Simulation summary

We ran r2SCAN+rVV10 on HCHO on Ir(111) precovered with 0.25 ML O in fcc sites, (2×2) cell (non-dissociative adsorption, θ = 0.98 nm⁻²) (remark: at best metastable, as a reacted form is lower in r2SCAN+rVV10) and found that its shortest bond from adsorbate O to surface Ir is 2.14 Å, its shortest bond from adsorbate C to surface Ir is 2.08 Å, its maximum change in C–O bond length upon adsorption is 0.222 Å and its maximum change in C–H bond length upon adsorption is -0.017 Å.
When atomic O adsorbed on bare IrO2(110) (coverage 0.83 per nm²) is calculated with rev-vdW-DF2 (remark: the thin slab distorts), the shortest bond from adsorbate O to surface Ir is 1.77 Å.